- YGaTe3 [Cmc21]: r2SCAN+D3(BJ) (remark: without LO-TO splitting) highest zone-center phonon 224 cm⁻¹
- Ba2 Cu1 Ni1 [Amm2, orthorhombic]: PBEsol (remark: without LO-TO splitting) highest zone-center phonon 194 cm⁻¹
- C4 Si1 Ta1 V2 [P3m1, trigonal], at 4.5 GPa: PBEsol (remark: without LO-TO splitting) highest zone-center phonon 737 cm⁻¹
- Ag2 Br2 Cl4 In1 Li1 [P1, triclinic], on the lattice of Na2LiInBr2Cl4: PBEsol (remark: without LO-TO splitting) highest zone-center phonon 252 cm⁻¹
- C1 N1 Rb1 [Pmmn, orthorhombic]: PBEsol (remark: without LO-TO splitting) highest zone-center phonon 2114 cm⁻¹
- Ge1 Li1 Os1 Ta1 [F-43m, cubic]: PBEsol (remark: without LO-TO splitting) highest zone-center phonon 431 cm⁻¹
- Bi1 Cl6 Cs2 Li1 [Fm-3m, cubic]: WC (remark: without LO-TO splitting) highest zone-center phonon 273 cm⁻¹
- NbRh5 [Cmmm], -2.4% biaxial strain in the (001) plane: PBEsol (remark: without LO-TO splitting) highest zone-center phonon 272 cm⁻¹
- ottemannite (Sn2S3) [Pnma]: HSE06 (remark: without LO-TO splitting) highest zone-center phonon 325 cm⁻¹
- Cd1 Pt4 [R-3m, rhombohedral]: r2SCAN (remark: without LO-TO splitting) highest zone-center phonon 184 cm⁻¹
- F6 Pb1 Sr1 [R-3m, rhombohedral], on the lattice of SrGeF6: PBEsol+U (remark: without LO-TO splitting) highest zone-center phonon 643 cm⁻¹
- Cu1 Si1 Sr1 [I4_1md, tetragonal]: r2SCAN (remark: without LO-TO splitting) highest zone-center phonon 275 cm⁻¹
- Cl6 Ge2 Rb1 Tl1 [R3, rhombohedral]: r2SCAN (remark: doubtful: it relaxed to a cell whose proportions differ from the given one's by over 8%; without LO-TO splitting) highest zone-center phonon 311 cm⁻¹
- Al1 Cl6 Cs2 Li1 [Fm-3m, cubic], +2.25% biaxial strain in the (111) plane, other dimensions held: PBEsol (remark: without LO-TO splitting) highest zone-center phonon 329 cm⁻¹
- MoRu [Pmma]: r2SCAN (remark: without LO-TO splitting) highest zone-center phonon 206 cm⁻¹
- C11b Ti2Pd, +1.5% biaxial strain in the (110) plane: HSE06 (remark: without LO-TO splitting) highest zone-center phonon 319 cm⁻¹